First-principles data

TASK on r2SCAN geometries gives InAs (F-43m) with Se replacing 3.7% of the As atoms (6.6×10²⁰ cm⁻³) (neutral dopants in a periodic supercell, lattice constants fixed at the undoped r2SCAN+rVV10 values, without SOC) (remark: not checked against measurements; the sampled k-points may miss some valleys) a Fermi level above the conduction band edge (undoped host with as many electrons in jellium) of 1.288 eV.